Calculated properties

When a two-dimensional (2D) nanosheet of SnGeS2 is calculated with DFT (PBE), the ionization potential is 4.78 eV.

When a two-dimensional (2D) nanosheet of Hf4PtS8TeSe is calculated with DFT (PBE), the ionization potential is 5.10 eV.

We ran DFT (LDA) on a two-dimensional (2D) nanosheet of monoclinic MoSSe in Cm (1-layer slab) (remark: doubtful) and found that its ionization potential is 5.49 eV.

When the (100) facet of orthorhombic hafnium zirconium oxide (HfZrO4) in Pmmn (t_film = 3.6 Å) is calculated with HSE06@PBE, the ionization potential is 7.41 eV.

When a two-dimensional (2D) nanosheet of monoclinic CdGeI4 in Pm (2-layer) is calculated with vdW-DF-C09, the ionization potential is 5.89 eV.

We ran DFT (PBEsol) on a trigonal Pb2CdS2Se(10-10) slab in P-3m1 (t_film = 7.1 Å) and found that its ionization potential is 5.07 eV.

We ran vdW-DF on the (001) facet of periclase (MgO) (t_film = 6.4 Å) and found that its ionization potential is 5.18 eV. When MgO (Fm-3m) is measured, the ionisation energy is 6.7 eV (MIES).

We ran DFT (PBEsol) on an α-LiGaO2(11-20) slab (t_film = 5.8 Å) and found that its ionization potential is 6.06 eV.

We ran HSE03 on an orthorhombic CoSbO4(110) slab in Imma (t_film = 8.4 Å) and found that its ionization potential is 7.36 eV.

When the (0001) facet of rhombohedral scandium oxide (Sc2O3) in R-3c (t_film = 9.4 Å) is calculated with vdW-DF2, the ionization potential is 8.31 eV.

We ran DFT (LDA) on an anatase-type ZrO2(110) slab in I41/amd (t_film = 4.2 Å) and found that its ionization potential is 5.58 eV.

When a sheet of In2Te5 in Cmc21 (2 layers) is calculated with DFT (LDA), the ionization potential is 5.07 eV.

We ran DFT (PBE) on a tetragonal Hg2MgSeTe2(100) slab in I-4m2 (t_film = 6.9 Å) and found that its ionization potential is 5.21 eV.

When the (11-20) facet of rhombohedral magnesium zinc oxide (MgZn3O4) in R-3m (t_film = 6.1 Å) is calculated with DFT (r2SCAN), the ionization potential is 5.26 eV.

We ran PBE+D3(BJ) on the (10-10) surface of Cd3Se2Te in P63mc (7.6 Å film) and found that its ionization potential is 5.34 eV.

When the (110) facet of tetragonal lead tin telluride (PbSnTe2) in P4/mmm (t_film = 16.2 Å) is calculated with HSE06@PBE, the ionization potential is 4.33 eV.

We ran r²SCAN+rVV10 on a two-dimensional (2D) nanosheet of trigonal Ge2Sb2S5 in P-3m1 (1-layer slab) and found that its ionization potential is 5.52 eV.

When a cubic Cs2TeCl6(111) slab in Fm-3m (t_film = 17.4 Å) is calculated with DFT (LDA), the ionization potential is 6.23 eV.

When a two-dimensional (2D) nanosheet of orthorhombic tungsten molybdenum selenide (WMoSe4) in Pmmn (1-layer slab) is calculated with optB88-vdW, the ionization potential is 5.32 eV.

We ran r²SCAN+D3(BJ) on a two-dimensional (2D) nanosheet of hexagonal Ga2SeS in P63mc (2-layer) (remark: doubtful) and found that its ionization potential is 6.22 eV.

We ran DFT (r2SCAN) on the (10-10) surface of Al2InGa3Sb6 in P31m (13.1 Å film) and found that its ionization potential is 4.96 eV.

We ran DFT (r2SCAN) on the (001) surface of cotunnite HfO2 in Pnma (13.0 Å film) and found that its ionization potential is 8.05 eV.

We ran HSE06@PBE on a sheet of beta-GaS in P63/mmc (2 layers) and found that its ionization potential is 6.43 eV. When GaS (P63/mmc) is measured, the ionisation energy is 6.5 eV.

We ran PBE0+D3(BJ)-ATM on the (10-10) facet of trigonal tin germanide (SnGe3) in P-3m1 (H-capped slab of thickness 14.4 Å) and found that its ionization potential is 4.81 eV.